Computed values

formula, case, method, remark, result
Ru(chd)(CO)3 adsorbed on Ru(10-15), "chd: 1,3-cyclohexadiene", r²SCAN+rVV10//rev-vdW-DF2, "the same calculation in rev-vdW-DF2 missed its lab check; some starts fell apart, so it may be short-lived", "surface binding energy of the adsorbate, Eb (negative if bound) -4.74 eV; formation energy referenced to solid Ru and gas-phase CH4, H2O and H2 8.85 eV"
"(2,4-dimethylpentadienyl)(ethylcyclopentadienyl)ruthenium adsorbed on α-cristobalite SiO2(101) with 2.4 OSiMe3 and 2.4 OH per nm²", "coverage 0.61 per nm², intact", RPBE-D3//r²SCAN+rVV10, "not checked against measurements; distant slab atoms move, so it may depend on the cell's size; one of several forms of this termination", "adsorption energy, negative when adsorption is favourable -0.55 eV"
SF4(ads) on surface-fluorinated monoclinic-phase HfO2(-111) with 18.3 F per 100 Å², "coverage 0.76 per nm², intact", r²SCAN+rVV10, "not checked against measurements; partly dissociated, with a bond stretched by over 18%; the surface is metastable, as it has a lower form; at best metastable, as a reacted form is lower in r2SCAN+rVV10; a bond of the surface opens", "adsorption energy, negative when adsorption is favourable -1.01 eV"
SiCl4 adsorbed on bare Cu(100), "coverage 0.99 per nm², intact", rev-vdW-DF2, "the same calculation in r2SCAN+rVV10 missed its lab check; at best metastable, as a reacted form is lower in r2SCAN+rVV10", "adsorption energy, negative when adsorption is favourable -0.41 eV"
HfCl4/Si(100)-(2×1)-H (one H bonded to each dimer atom), "coverage 0.85 per nm², intact", CCSD(T)-corrected RPA+rSE//r²SCAN+rVV10, not checked against measurements, "adsorption energy, negative when adsorption is favourable -0.51 eV"
ZnCl2 adsorbed on hydroxylated wurtzite ZnO(0001) with 5.6 bridging OH per nm², "coverage 0.92 per nm², intact", RPBE-D3//r²SCAN+rVV10, not checked against measurements; the slab has an unscreened polarization field; a bond of the surface opens, "adsorption energy, negative when adsorption is favourable -2.49 eV"
"atomic Br adsorbed on hydroxylated monoclinic ZrO2(-111), with 4.5 bridging OH per nm²", coverage 0.75 per nm², ωB97M-V//r²SCAN+rVV10, not checked against measurements, "adsorption energy, negative when adsorption is favourable -0.81 eV; Ead referenced to 0.5 Br2 0.21 eV"
Al(CH3CH(CH2)CH3)2(acac) adsorbed on Al-terminated RuAl(100), acac: acetylacetonate, optB88-vdW//rev-vdW-DF2, the same calculation in rev-vdW-DF2 missed its lab check, "surface binding energy of the adsorbate, Eb (negative if bound) -3.13 eV; formation energy referenced to solid Al and gas-phase CH4, H2O and H2 5.00 eV"
"SiH3(NEt2) adsorbed on bare CoSi2(111), ending in a Si-Co-Si trilayer", "coverage 0.91 per nm², intact", vdW-DF2, "not checked against measurements; at best metastable, as a reacted form is lower in r2SCAN+rVV10", "adsorption energy, negative when adsorption is favourable -0.55 eV"
"Al(NMe2)3 adsorbed on fluorinated α-Al2O3(0001), with 15.3 bridging F per nm²", "coverage 0.73 per nm², intact", HSE06-D3//r²SCAN+rVV10, "not checked against measurements; counts from the monomer, though the vapour can be largely dimers", "adsorption energy, negative when adsorption is favourable -0.76 eV"
HfBr4 adsorbed on β-Si3N4(0001) with 6.0 NH2 and 6.0 NH per nm², "coverage 0.67 per nm², intact", rev-vdW-DF2//r²SCAN+rVV10, not checked against measurements, "adsorption energy, negative when adsorption is favourable -1.07 eV"
CoCp(CO)2 adsorbed on a free monolayer of MoS2, "coverage 0.72 per nm², intact", rev-vdW-DF2//r²SCAN+rVV10, not checked against measurements, "adsorption energy, negative when adsorption is favourable -0.49 eV"
GeH4 adsorbed on a clean amorphous InGaZnO4 surface, "coverage 0.86 per nm², intact", ωB97M-V//r²SCAN+rVV10, "not checked against measurements; one small patch, and a learned potential made the glass", "adsorption energy, negative when adsorption is favourable -0.60 eV"
Mo(CH2CHCHCH2)3 adsorbed on the Mo (110) facet, -, RPBE//rev-vdW-DF2, "the same calculation in rev-vdW-DF2 missed its lab check; some starts fell apart, so it may be short-lived", "surface binding energy of the adsorbate, Eb (negative if bound) -2.96 eV; formation energy w.r.t. Mo(s) + CH4(g) + H2(g) 12.92 eV"
octafluorocyclobutane adsorbed on bare anatase TiO2(101), "coverage 0.86 per nm², intact", rev-vdW-DF2//r²SCAN+rVV10, not checked against measurements, "adsorption energy, negative when adsorption is favourable -0.33 eV"
Si-terminated hexagonal MoSi2(10-11) with adsorbed MoOBr2, -, rev-vdW-DF2, this method missed its lab check, "surface binding energy of the adsorbate, Eb (negative if bound) -4.46 eV; formation energy referenced to solid Mo and gas-phase HBr, H2O and H2 -3.53 eV"